DFT results

Compound  Symmetry  Theory  Remark  Magnetic moment [μB per atom]
LiPdBi  I4mm  r2SCAN meta-GGA  -  0.00
copper zinc silicon selenide (Cu2ZnSiSe4)  Pc  r2SCAN+rVV10  -  0.00
MgSnAsP  I2_12_12_1  HSE06 hybrid DFT  -  0.00
BiGa2Te3  Immm  r2SCAN+rVV10  -  0.00
BaNi2Ge2  I4/mmm  r2SCAN meta-GGA  -  0.00
ScNb31N32  Pm-3m  GGA-PBEsol  -  0.00
Sr8Pa3RuF44  P1  r2SCAN meta-GGA  the magnetic order is undecided  0.05
Cu5S4  P-3m1  r2SCAN+rVV10  -  0.00
Mg4VO5  R-3m  r2SCAN meta-GGA  -  0.00
Cd2ZnSe3  Imm2  r2SCAN meta-GGA  -  0.00
LaMg3  Fm-3m  r2SCAN meta-GGA  -  0.00
Mo  P63/mmc  r2SCAN meta-GGA  -  0.00
BaSi7P10  P1  r2SCAN meta-GGA  -  0.00
IrB3  P63/mmc  r2SCAN meta-GGA  -  0.00
CaMn2O4  Pbcm  r2SCAN+U  -  0.00
yttrium fluoride (YF3)  P-3c1  r2SCAN meta-GGA  -  0.00
PbLaO2Cl  I4mm  r2SCAN+rVV10  -  0.00
ordered Zr0.75Ti0.25N  R-3m  GGA-PBEsol  -  0.00
Pd4Au3Bi  I4/mmm  r2SCAN meta-GGA  -  0.00
Li2Cu3Ge  R-3m  r2SCAN+rVV10  -  0.00
PdCu3Ga8  P4/mmm  MS2  -  0.00
Heusler MgNi2Sb  -  r2SCAN+rVV10  -  0.00
Mg32Pt16AlSn15  Fmm2  MS2  -  0.00
HoHfGe  P4/nmm  r2SCAN meta-GGA  4f moments left out  0.00